Calculated properties

KAgGeO₃ (space group C2/c) by PBEsol → mean distance from Ge to its 5 nearest neighbours 1.873 Å